DFT results

bare TiN(100) surface, reaction HfCp(NMe2)3 → C11H22HfN3* + H* (by C-H scission, with the H going to the surface's N; HfCp(NMe2)3 = (cyclopentadienyl)tris(dimethylamido)hafnium), at a gas pressure of 10 Pa, in a 1.16 nm² simulation cell by transition-state theory on rev-vdW-DF2//r2SCAN+rVV10 (remark: this method missed its lab check on sticking probabilities; crowded by its periodic images; with estimated vibrations) → log k (base 10, k in s⁻¹) for the surface reaction from the adsorbed state at 250 °C 1.4
bare Si(100), with buckled dimers (p(2×2)), reaction Ge2H6 → GeH3* + GeH3*, 1.18 nm² cell, gas at 10 Pa by transition-state theory on rev-vdW-DF2//r2SCAN+rVV10 (remark: this method missed its lab check on sticking probabilities; a lower path may exist; with estimated vibrations) → log k (base 10, k in s⁻¹) for the surface reaction from the adsorbed state at 250 °C 7.3
amorphous SiO2 with 4.1 OH per nm², reaction O-[C6H12BO2]* + MoCl5 → O-MoCl4* + [C6H12BO2]Cl at a full inhibitor layer of pinacolborane (bound by HBpin + H* → BC6H12O2* + H2; 2.8 per nm²), less one molecule per cell,, 1.45 nm² cell, gas at 10 Pa by transition-state theory on optB88-vdW//r2SCAN+rVV10 (remark: not checked against measurements; one patch of a glass that a learned potential made; the slab has a lower form; with estimated vibrations) → log k (base 10, k in s⁻¹) for the surface reaction from the adsorbed state at 400 °C -1.4
clean (110) facet of W, reaction [C8H20NSi]* + HfCl4 → Cl* + [C8H20NSi]HfCl3* at a full inhibitor layer of butyl(dimethylamino)dimethylsilane (bound by SiMe2(nBu)(NMe2) → SiC8H20N* + ½ H2; 2.0 per nm²), less one molecule per cell,, at a gas pressure of 10 Pa, in a 1.48 nm² simulation cell by transition-state theory on optB88-vdW//r2SCAN+rVV10 (remark: not checked against measurements; from a constrained structure, not a true saddle; with estimated vibrations) → log k (base 10, k in s⁻¹) for the surface reaction from the adsorbed state at 250 °C 0.5
amorphous HfO2 film surface with an areal OH density of 6.7/nm², reaction O-H* + HfCp2Me2 → O-Hf(C5H5)Me2* + CpH (HfCp2Me2 = bis(cyclopentadienyl)dimethylhafnium), at a gas pressure of 10 Pa, in a 1.19 nm² simulation cell by transition-state theory on ωB97M-V//r2SCAN+rVV10 (remark: r2SCAN+rVV10 missed its lab check on sticking probabilities; one patch of a glass that a learned potential made; with estimated vibrations) → log k (base 10, k in s⁻¹) for the surface reaction from the adsorbed state at 250 °C -1.7
clean (111) facet of Cu, reaction Ru(EtCp)2 → Ru(EtCp)* + EtCp* (Ru(EtCp)2 = bis(ethylcyclopentadienyl)ruthenium) at a full inhibitor layer of 1,3-dimethylimidazol-2-ylidene (bound by IMe → C5H7N2* + ½ H2; 3.4 per nm²), at a gas pressure of 10 Pa, in a 1.48 nm² simulation cell by transition-state theory on optB88-vdW//r2SCAN+rVV10 (remark: not checked against measurements; a surface atom is drawn up, over an unknown barrier; from a constrained structure, not a true saddle; with estimated vibrations) → log k (base 10, k in s⁻¹) for the surface reaction from the adsorbed state at 250 °C -20.3
amorphous WO3, OH coverage 4.1 nm⁻² (native WOx model), reaction [C4H10O3P]* + Ru(tmm)(CO)3 → [C4H10O3P]Ru(tmm)(CO)2* + CO (Ru(tmm)(CO)3 = tricarbonyl(trimethylenemethane)ruthenium) at a full inhibitor layer of butylphosphonic acid (bound by BuPO3H2 + OH* → PC4H10O3* + H2O; 1.4 per nm²), at a gas pressure of 10 Pa, in a 1.46 nm² simulation cell by transition-state theory on HSE06-D3(BJ)//r2SCAN+rVV10 (remark: not checked against measurements; from a constrained structure, not a true saddle; its electronic state is in doubt; may be too low, as electrons probably enter the slab's coarsely sampled conduction band; one patch of a glass that a learned potential made; with estimated vibrations) → log k (base 10, k in s⁻¹) for the surface reaction from the adsorbed state at 250 °C -11.3
amorphous TiO2 film surface with an areal OH density of 4.1/nm², reaction MoCl5 → MoCl4* + Cl* at a full inhibitor layer of (dimethylamino)trimethylsilane (bound by SiMe3(NMe2) + H* → SiC3H9* + C2H7N; 3.4 per nm²), at a gas pressure of 10 Pa, in a 1.46 nm² simulation cell by transition-state theory on optB88-vdW//r2SCAN+rVV10 (remark: not checked against measurements; from a constrained structure, not a true saddle; one patch of a glass that a learned potential made; the top may be a constrained point on the way into the layer; with estimated vibrations) → log k (base 10, k in s⁻¹) for the surface reaction from the adsorbed state at 400 °C 6.8
a-Si3N4 with 4.3 NH2/nm² and 4.3 NH/nm², reaction [C5H7O2]* + HfCl4 → Cl* + [C5H7O2]HfCl3 at a full inhibitor layer of acetylacetone (enol) (bound by Hacac + NH2* → C5H7O2* + NH3; 3.4 per nm²), less one molecule per cell,, at a gas pressure of 10 Pa, in a 1.16 nm² simulation cell by transition-state theory on HSE06-D3(BJ)//r2SCAN+rVV10 (remark: not checked against measurements; an unconfirmed saddle; its edge-sharing tetrahedra may be unusually reactive; one patch of a glass that a learned potential made; the slab has a lower form; with estimated vibrations) → log k (base 10, k in s⁻¹) for the surface reaction from the adsorbed state at 250 °C -7.6
amorphous Al2O3 film surface with an areal OH density of 7.2/nm², reaction [C3H7O]* + MoO2Cl2 → Cl* + [C3H7O]MoO2Cl at a full inhibitor layer of isopropanol (bound by iPrOH + OH* → C3H7O* + H2O; 3.6 per nm²), at a gas pressure of 10 Pa, in a 1.11 nm² simulation cell by transition-state theory on HSE06-D3(BJ)//r2SCAN+rVV10 (remark: not checked against measurements; from a constrained structure, not a true saddle; one patch of a glass that a learned potential made; the constraint may raise the top; the slab has a lower form; the true top may be higher; with estimated vibrations) → log k (base 10, k in s⁻¹) for the surface reaction from the adsorbed state at 400 °C 8.7
clean (0001) facet of Ru, reaction [C4H9S]* + AlMe3 → Me* + [C4H9S]AlMe2* (AlMe3 = trimethylaluminium) at a full inhibitor layer of butanethiol (bound by BuSH → C4H9S* + ½ H2; 5.7 per nm²), less one molecule per cell,, at a gas pressure of 10 Pa, in a 1.57 nm² simulation cell by transition-state theory on optB88-vdW//r2SCAN+rVV10 (remark: not checked against measurements; from a constrained structure, not a true saddle; the top may be a constrained point on the way into the layer; with estimated vibrations) → log k (base 10, k in s⁻¹) for the surface reaction from the adsorbed state at 250 °C 8.9
clean (110) facet of Mo, reaction MoOCl4 → MoOCl3* + Cl* at a full inhibitor layer of butanal (bound by butanal → C4H7O* + ½ H2; 5.9 per nm²), less one molecule per cell,, at a gas pressure of 10 Pa, in a 1.54 nm² simulation cell by transition-state theory on optB88-vdW//r2SCAN+rVV10 (remark: not checked against measurements; from a constrained structure, not a true saddle; the adsorbed precursor is ionized, so this holds only at about one per cell; the rate leaves out the wait in a deeper state, so may be far too fast; the top may be a constrained point on the way into the layer; with estimated vibrations) → log k (base 10, k in s⁻¹) for the surface reaction from the adsorbed state at 400 °C 6.8
2×1 reconstruction of the Si0.5Ge0.5 (100) surface terminated with one chlorine per dimerized atom, reaction Cl* + Si2H6 → SiH3* + SiH3Cl, at a gas pressure of 10 Pa, in a 1.22 nm² simulation cell by transition-state theory on rev-vdW-DF2//r2SCAN+rVV10 (remark: this method missed its lab check on sticking probabilities; a lower, reacted state exists; one random arrangement of the alloy; with estimated vibrations) → log k (base 10, k in s⁻¹) for the surface reaction from the adsorbed state at 250 °C -4.4
Co native oxide surface model: wurtzite CoO(0001), 5.7 OH/nm², all bridging, reaction MoCl5 → MoCl5* (between the inhibitors) at a full inhibitor layer of aniline (bound by aniline + OH* → C6H6N* + H2O; 3.6 per nm²), at a gas pressure of 10 Pa, in a 1.40 nm² simulation cell by transition-state theory on optB88-vdW//r2SCAN+rVV10 (remark: not checked against measurements; from a constrained structure, not a true saddle; its electronic state is in doubt; the adsorbed precursor is ionized, so this holds only at about one per cell; the top may be a constrained point on the way into the layer; this method nearly closes the oxide's gap; with estimated vibrations) → log k (base 10, k in s⁻¹) for the surface reaction from the adsorbed state at 400 °C 7.8